DFT results

Q: What does PBE+D3 give for ordered Sn0.5Si0.25Ge0.25O2 [I-4, no. 82] (remark: doubtful: it includes the strain energy of another functional's geometry)?
A: The SnGeO4–SnSiO4 mixing energy (I41/a endmembers as reference) is 4.707 meV per atom.